Computed values

HSE06 predicts that Ta at an interstitial site (Ta_i) in monoclinic hafnium(IV) oxide (P21/c) (charge 0, spin 1/2, about C1 symmetry, nucleus: Hf with 7 O at 2.04 to 2.26 Å, 3.78 Å from the atom with the most spin) (remark: hardly checked against measurements for such a metal; the orbital term is left out, and may be large; the isotropic part lacks core polarization) has an isotropic ¹⁷⁷Hf hyperfine coupling a of 9.54 MHz and an axial ¹⁷⁷Hf hyperfine coupling b (A∥ = a + 2b) of 0.33 MHz.